DFT results

Sc3Ru2Cu (space group #123) by PET-OMat-S (machine-learned potential) (remark: without LO-TO splitting) -> highest Γ-point phonon frequency 278 cm⁻¹